(111)-oriented CoSi2 with a bare surface ending in the atomic planes Si, Co, Si, surface Si atom (bonded to 3 Co and 2 Si, and to S of the adsorbate; level with the adsorbate-free surface's top heavy atom) beside intact adsorbed COS, surface coverage 0.91 nm⁻²
functional: r2SCAN on r2SCAN+rVV10 geometries
remark: at best metastable, as a reacted form is lower
Si Bader charge (ground state): 0.95 e
QTAIM charge of Si in the presence of the core hole, including the hole's charge: -0.06 e

p(2×2) asymmetric-dimer reconstruction of clean Si(100), Si atom (bonded to H and 3 C) of intact adsorbed SiHMe3, surface coverage 0.85 nm⁻²
functional: r2SCAN on r2SCAN+rVV10 geometries
remark: less sure, as electrons probably drifted into a level that the hole pulls down
QTAIM charge of Si in the presence of the core hole, including the hole's charge: 1.66 e
extra electrons in the adsorbate's Bader volumes with the core hole relative to the ground state (overestimate of charge transfer): 0.29

(101) face of alpha-cristobalite SiO2 carrying 4.9 hydroxyls per square nanometre as single silanols, surface Si atom (bonded to 3 O, and to Al of the adsorbate; 1.7 Å below the adsorbate-free surface's top heavy atom) beside reacted AlCl (turned into AlClHO (with OH from the slab, on O and Si)), surface coverage 0.61 nm⁻²
functional: r2SCAN on r2SCAN+rVV10 geometries
remark: other products may be lower
Si Bader charge (ground state): 1.83 e
QTAIM charge of Si in the presence of the core hole, including the hole's charge: 2.11 e

clean NiSi(010) (Pnma setting, b the shortest axis), surface Si atom (bonded to 4 Ni and Si, and to F of the adsorbate; 0.1 Å above the adsorbate-free surface's top heavy atom; one of 2 alike) beside reacted WF6 (split into F5W (on Si) and F (on Si)), surface coverage 0.89 nm⁻²
functional: r2SCAN on r2SCAN+rVV10 geometries
remark: the thin slab distorts; the surface is metastable, as it has a lower form; other products may be lower
Si Bader charge (ground state): 1.07 e
QTAIM charge of Si in the presence of the core hole, including the hole's charge: 0.43 e
full span of initial-state Si 2p3/2 XPS shifts within the set of like atoms (highest − lowest): 0.32 eV

4H-SiC (space group P63mc), interstitial H next to interstitial O, 4H polytype, charge -1
functional: r²SCAN
net atomic charge from Bader analysis for one Si atom 0.2 Å from the center of the defect: 2.90 e
net atomic charge from Bader analysis for one C atom 1.7 Å from the center of the defect: -2.71 e
C Bader charge averaged over 2 atoms located 2.0 Å from the center of the defect: -2.75 e
Si Bader charge averaged over 2 atoms located 2.7 Å from the center of the defect: 2.75 e
Si Bader charge averaged over 2 atoms located 2.8 Å from the center of the defect: 2.74 e
net atomic charge from Bader analysis for one C atom 2.9 Å from the center of the defect: -1.50 e

bare β-Si3N4 (0001) surface, surface Si atom (bonded to 3 N, and to Br of the adsorbate; 0.2 Å below the adsorbate-free surface's top heavy atom) beside reacted HBr (split into Br (on Si) and H (on N)), surface coverage 0.67 nm⁻²
functional: r2SCAN on r2SCAN+rVV10 geometries
remark: the surface is metastable, as it has a lower form; other products may be lower
Si Bader charge (ground state): 2.98 e
QTAIM charge of Si in the presence of the core hole, including the hole's charge: 2.60 e

bare C54-phase TiSi2(001), surface Si atom (bonded to 4 Ti, and to Ge of the adsorbate; 0.1 Å above the adsorbate-free surface's top heavy atom) beside reacted GeH4 (split into GeH3 (on Si and Ti) and H (on Si and Ti)), surface coverage 0.64 nm⁻²
functional: r2SCAN on r2SCAN+rVV10 geometries
remark: the thin slab distorts; the surface is metastable, as it has a lower form; other products may be lower
Si Bader charge (ground state): -0.37 e
QTAIM charge of Si in the presence of the core hole, including the hole's charge: -0.93 e

Ru(0001), with a quarter layer of O in hcp hollows (2×2), Si atom (in SiH; bonded to H, and to 3 Ru of the surface) of reacted SiH4 (split into SiH2 (on Ru) and 2 × H (on Ru)), coverage 0.99 per nm²
functional: r2SCAN on r2SCAN+rVV10 geometries
remark: other products may be lower
Si Bader charge (ground state): 1.69 e
QTAIM charge of Si in the presence of the core hole, including the hole's charge: 0.52 e
extra electrons in the adsorbate's Bader volumes with the core hole relative to the ground state (overestimate of charge transfer): 1.84

clean Mo(110), Si atom (bonded to 4 Cl) of intact adsorbed SiCl4, surface coverage 0.89 nm⁻²
functional: r2SCAN on r2SCAN+rVV10 geometries
remark: at best metastable, as a reacted form is lower
Si Bader charge (ground state): 2.84 e
QTAIM charge of Si in the presence of the core hole, including the hole's charge: 1.78 e
extra electrons in the adsorbate's Bader volumes with the core hole relative to the ground state (overestimate of charge transfer): 1.08

Si2N2O (space group Cmc21), antimony-on-silicon substitution, charge state -1
functional: r²SCAN
net atomic charge from Bader analysis for one Si atom 3.1 Å from the center of the defect: 3.13 e
net atomic charge from Bader analysis for one O atom 3.1 Å from the center of the defect: -1.65 e
Si Bader charge averaged over 2 atoms located 3.3 Å from the center of the defect: 3.12 e
net atomic charge from Bader analysis for one N atom 3.4 Å from the center of the defect: -2.31 e
net atomic charge from Bader analysis for one Si atom 3.5 Å from the center of the defect: 3.12 e
net atomic charge from Bader analysis for one N atom 3.5 Å from the center of the defect: -2.30 e